[r²SCAN, averaged at 300 K] rhombohedral W2Be2BN5 (space group R3m): mean hole effective mass m_h* = 0.54 m₀
[r²SCAN+rVV10, without spin-orbit coupling, averaged at 300 K] LiSi6S (space group R-3m): mean hole effective mass m_h* = 0.46 m₀
[r²SCAN, averaged at 300 K] orthorhombic bismuth thiochloride (space group Pnma): mean hole effective mass m_h* = 1.91 m₀
[r²SCAN, averaged at 300 K] cubic YPb2SbO6 (space group Fm-3m): mean hole effective mass m_h* = 1.86 m₀
[a calculation of effective masses (r²SCAN on HSE06's structure, without spin-orbit coupling)] antifluorite dilithium oxide: mean hole effective mass m_h* = 2.18 m₀, m*_DOS,e = 1.12 m₀, minimum directional electron effective mass = 0.52 m₀, effective electron mass m_n* in the direction of largest mass = 0.52 m₀, splitting between the lowest and next conduction bands at the conduction band minimum = 5.00 eV, valence-band DOS effective mass = 7.13 m₀
[r²SCAN+U+rVV10, averaged at 300 K] trigonal cadmium manganese bromide (CdMn2Br6) (space group P-31m): mean hole effective mass m_h* = 3.55 m₀
[r²SCAN, averaged at 300 K] tetragonal aluminum tin sulfide (Al2SnS4) (space group I422): mean hole effective mass m_h* = 0.85 m₀
[r²SCAN+rVV10, averaged at 300 K] rhombohedral silver iridium niobium sulfide (Ag2IrNbS4) (space group R3m): mean hole effective mass m_h* = 0.62 m₀
[r²SCAN, averaged at 300 K] orthorhombic sodium thallium vanadium oxide (NaTl2VO4) (space group Imm2): mean hole effective mass m_h* = 1.21 m₀
[r²SCAN, averaged at 300 K] K2NiF4-type Ca2GeO4 (space group I4/mmm): mean hole effective mass m_h* = 1.42 m₀
[r²SCAN, averaged at 300 K] rhombohedral indium aluminum oxide (InAlO3) (space group R3c): mean hole effective mass m_h* = 2.65 m₀
[r²SCAN+U, averaged at 300 K] rhombohedral gallium chromium oxide (GaCrO3) (space group R3c): mean hole effective mass m_h* = 3.02 m₀
[r²SCAN+rVV10, averaged at 300 K] orthorhombic cesium rubidium tin bromide (CsRbSn2Br6) (space group Amm2): mean hole effective mass m_h* = 0.11 m₀
[a calculation of effective masses (r²SCAN on HSE06+D3's structure, without spin-orbit coupling)] hawleyite (cadmium monosulfide): mean hole effective mass m_h* = 0.84 m₀, m*_DOS,e = 0.16 m₀, minimum directional electron effective mass = 0.17 m₀, effective electron mass m_n* in the direction of largest mass = 0.17 m₀, splitting between the lowest and next conduction bands at the conduction band minimum = 5.00 eV, valence-band DOS effective mass = 2.26 m₀ [expt.: CdS (P63mc): hole mass 0.8 m_e (density-of-states), electron mass 0.2 m_e (0 K)]
[a calculation of effective masses (r²SCAN on HSE06's structure, without spin-orbit coupling)] InGaO3 (space group R3m): mean hole effective mass m_h* = 2.23 m₀, m*_DOS,e = 0.22 m₀, minimum directional electron effective mass = 0.22 m₀, effective electron mass m_n* in the direction of largest mass = 0.23 m₀, splitting between the lowest and next conduction bands at the conduction band minimum = 4.14 eV, valence-band DOS effective mass = 10.27 m₀
[r²SCAN, averaged at 300 K] cubic perovskite silver metaniobate: mean hole effective mass m_h* = 1.85 m₀
[a calculation of effective masses (r²SCAN on HSE06+D3's structure, without spin-orbit coupling)] AlHS (space group P3m1): mean hole effective mass m_h* = 0.87 m₀, m*_DOS,e = 2.42 m₀, minimum directional electron effective mass = 0.37 m₀, effective electron mass m_n* in the direction of largest mass = 3.27 m₀, splitting between the lowest and next conduction bands at the conduction band minimum = 1.76 eV, valence-band DOS effective mass = 1.64 m₀
[r²SCAN, averaged at 300 K] monoclinic Li5SbO5 (space group C2/m): mean hole effective mass m_h* = 1.88 m₀
[a calculation of effective masses (r²SCAN on HSE06's structure, without spin-orbit coupling)] chalcopyrite AlInAs2 (space group I-42d): mean hole effective mass m_h* = 0.49 m₀, m*_DOS,e = 0.09 m₀, minimum directional electron effective mass = 0.09 m₀, effective electron mass m_n* in the direction of largest mass = 0.09 m₀, splitting between the lowest and next conduction bands at the conduction band minimum = 0.56 eV, valence-band DOS effective mass = 1.16 m₀
[r²SCAN, averaged at 300 K] Ba3Pb5S8 (space group R3m): mean hole effective mass m_h* = 0.30 m₀
[r²SCAN, averaged at 300 K] rhombohedral NaGeP (space group R3m): mean hole effective mass m_h* = 0.468 m₀
[r²SCAN, averaged at 300 K] tetragonal cesium silver palladium chloride (Cs2AgPdCl5) (space group P4/mmm): mean hole effective mass m_h* = 0.616 m₀
[r²SCAN+rVV10, averaged at 300 K] tetragonal LaTeCl (space group P4/nmm): mean hole effective mass m_h* = 0.97 m₀
[r²SCAN, averaged at 300 K] tetragonal AlCd4PS4 (space group I-4): mean hole effective mass m_h* = 1.77 m₀